Computed values

Formula	System	Method	Remark	Result
gaseous ScCl3(NHMe2)⁻	doublet, anion of: trichloro(dimethylamine)scandium	ωB97X-D3(BJ)	-	net Hirshfeld charge on the Sc atom 0.15 e; lowest Cl Hirshfeld atomic charge -0.42 e; maximum Hirshfeld partial charge among the Cl atoms -0.40 e; Hirshfeld charge on the dimethylamine ligand 0.08 e; Hirshfeld N<sub>α</sub> − N<sub>β</sub> for the Sc atom 0.88; Hirshfeld spin population per Cl atom 0.02
gaseous ScCl3(CO)	name: carbonyltrichloroscandium	ωB97X-D3(BJ)	-	net Hirshfeld charge on the Sc atom 0.53 e; net charge on each Cl atom from Hirshfeld population analysis -0.24 e; Hirshfeld charge of the carbonyl ligand 0.21 e
gaseous Sc(MeCp)3⁻	doublet, anion of: tris(methylcyclopentadienyl)scandium	ωB97X-D3(BJ)	-	net Hirshfeld charge on the Sc atom 0.29 e; Hirshfeld charge on each methylcyclopentadienyl ligand -0.43 e; Hirshfeld N<sub>α</sub> − N<sub>β</sub> for the Sc atom 0.74; Hirshfeld spin population on each methylcyclopentadienyl ligand 0.09
gaseous ScH(vinyl)2⁻	doublet, rearranged, anion of: hydridodivinylscandium	ωB97X-D3(BJ)	-	net Hirshfeld charge on the Sc atom 0.18 e; Hirshfeld N<sub>α</sub> − N<sub>β</sub> for the Sc atom 0.91
gaseous ScCl3(PH3)⁺	doublet, cation of: trichloro(phosphine)scandium	ωB97X-D3(BJ)	-	net Hirshfeld charge on the Sc atom 0.73 e; net charge on each Cl atom from Hirshfeld population analysis -0.10 e; Hirshfeld charge of the phosphine ligand 0.58 e; Hirshfeld N<sub>α</sub> − N<sub>β</sub> for the Sc atom 0.03; Hirshfeld spin population per Cl atom 0.14; Hirshfeld spin population on the PH₃ ligand 0.55
gaseous ScCl2(NCO)⁺	doublet, cation of: dichloro(isocyanato)scandium	ωB97X-D3(BJ)	-	net Hirshfeld charge on the Sc atom 0.90 e; net charge on each Cl atom from Hirshfeld population analysis -0.12 e; Hirshfeld charge on the isocyanato ligand 0.34 e; Hirshfeld N<sub>α</sub> − N<sub>β</sub> for the Sc atom 0.01; Hirshfeld spin population per Cl atom 0.02; Hirshfeld spin population on the isocyanato ligand 0.95
gaseous Sc(NH2)3⁻	doublet, anion of: triamidoscandium	ωB97X-D3(BJ)	the ion is at best metastable	net Hirshfeld charge on the Sc atom 0.05 e; Hirshfeld charge on each NH2 ligand -0.35 e; Hirshfeld N<sub>α</sub> − N<sub>β</sub> for the Sc atom 0.90; Hirshfeld spin population per amido ligand 0.03
gaseous Sc(SH)⁻	doublet, anion of: (sulfanyl)scandium	ωB97X-D3(BJ)	-	net Hirshfeld charge on the Sc atom -0.56 e; Hirshfeld charge on the SH ligand -0.44 e; Hirshfeld N<sub>α</sub> − N<sub>β</sub> for the Sc atom 0.99; Hirshfeld spin population on the sulfanyl ligand 0.01
gaseous ScCl2(OMe)⁺	doublet, cation of: dichloro(methoxo)scandium	ωB97X-D3(BJ)	-	net Hirshfeld charge on the Sc atom 0.89 e; net charge on each Cl atom from Hirshfeld population analysis -0.13 e; methoxo ligand charge (Hirshfeld) 0.37 e; Hirshfeld N<sub>α</sub> − N<sub>β</sub> for the Sc atom 0.01; Hirshfeld spin population per Cl atom 0.02; methoxido ligand spin population from Hirshfeld analysis 0.96
gaseous ScCl2I⁻	doublet, anion of: dichloroiodoscandium	ωB97X-D3(BJ)	-	net Hirshfeld charge on the Sc atom 0.16 e; net charge on each Cl atom from Hirshfeld population analysis -0.39 e; net Hirshfeld charge on the I atom -0.39 e; Hirshfeld N<sub>α</sub> − N<sub>β</sub> for the Sc atom 0.95; Hirshfeld spin population per Cl atom 0.01; Hirshfeld N<sub>α</sub> − N<sub>β</sub> for the I atom 0.02
gaseous ScHEt2⁺	doublet, cation of: diethylhydridoscandium	ωB97X-D3(BJ)	-	net Hirshfeld charge on the Sc atom 0.68 e; Hirshfeld partial charge on the terminal hydrogen bound to the central scandium -0.19 e; least positive Hirshfeld charge on one ethyl ligand 0.07 e; most positive Hirshfeld charge on one ethyl ligand 0.44 e; Hirshfeld N<sub>α</sub> − N<sub>β</sub> for the Sc atom 0.14; spin population (Hirshfeld) of the terminal hydrogen attached to the central scandium 0.01
gaseous ScHCl2⁺	doublet, rearranged, cation of: dichlorohydridoscandium	ωB97X-D3(BJ)	-	net Hirshfeld charge on the Sc atom 0.85 e; net Hirshfeld charge on the H atom 0.20 e; lowest Cl Hirshfeld atomic charge -0.19 e; maximum Hirshfeld partial charge among the Cl atoms 0.14 e; Hirshfeld N<sub>α</sub> − N<sub>β</sub> for the Sc atom 0.98; Hirshfeld N<sub>α</sub> − N<sub>β</sub> for the H atom 0.00
gaseous ScCl2I⁺	doublet, cation of: dichloroiodoscandium	ωB97X-D3(BJ)	-	net Hirshfeld charge on the Sc atom 0.83 e; lowest Cl Hirshfeld atomic charge -0.11 e; maximum Hirshfeld partial charge among the Cl atoms -0.08 e; net Hirshfeld charge on the I atom 0.36 e; Hirshfeld N<sub>α</sub> − N<sub>β</sub> for the Sc atom 0.01; least positive Hirshfeld spin population of any chlorine atom 0.00
gaseous Sc(SiMe3)Cl2⁻	doublet, anion of: dichloro(trimethylsilyl)scandium	ωB97X-D3(BJ)	-	net Hirshfeld charge on the Sc atom 0.18 e; Hirshfeld charge on the trimethylsilyl ligand -0.39 e; net charge on each Cl atom from Hirshfeld population analysis -0.40 e; Hirshfeld N<sub>α</sub> − N<sub>β</sub> for the Sc atom 0.94; Hirshfeld spin population on the trimethylsilyl ligand 0.03; Hirshfeld spin population per Cl atom 0.02
gaseous Sc(OMe)	name: methoxoscandium	ωB97X-D3(BJ)	-	net Hirshfeld charge on the Sc atom 0.23 e; methoxo ligand charge (Hirshfeld) -0.23 e
gaseous ScI⁺	doublet, cation of: scandium monoiodide	ωB97X-D3(BJ)	-	net Hirshfeld charge on the Sc atom 1.04 e; net Hirshfeld charge on the I atom -0.04 e; Hirshfeld N<sub>α</sub> − N<sub>β</sub> for the Sc atom 1.01; Hirshfeld N<sub>α</sub> − N<sub>β</sub> for the I atom -0.01